Calculated properties

At the DD-PBE0 on HSE06 geometries level, substitutional Re on the Si site (ReSi) in 4H-SiC (space group #186) (4H polytype, charge +2, spin 1/2, on the quasi-cubic site of Si, about C1 symmetry, nucleus: Si with 4 C at 1.86 to 1.92 Å, 3.15 Å from the atom with the most spin, mean of 2 alike) (remark: the isotropic part lacks core polarization) shows an isotropic ²⁹Si hyperfine coupling a of -25.2 MHz and an axial ²⁹Si hyperfine coupling b (A∥ = a + 2b) of -2.76 MHz.